| Crystal | Case | Method | Remark | Core-level Hf 4f7/2 binding-energy shift (relative to the substrate's own line) [eV] | Initial-state part of the Hf 4f7/2 shift (relative to the substrate's own line) [eV] | Final-state (screening) part of the Hf 4f7/2 shift (relative to the substrate's own line) [eV] |
|---|---|---|---|---|---|---|
| amorphous HfO2 bearing 6.7 OH groups per square nanometer | surface Hf atom (bonded to 6 O, and to O of the adsorbate; 3.2 Å below the adsorbate-free surface's top heavy atom) beside reacted MeSO3H (split into CH3O3S (on Hf) and H (on O)), adsorbed at an areal density of 0.84/nm² | r2SCAN ΔSCF on r2SCAN+rVV10 geometries | its lab check passed, but had no case like this; one small patch, and a learned potential made the glass; other products may be lower; less sure for a transition metal in a compound | 0.34 | 0.24 | 0.10 |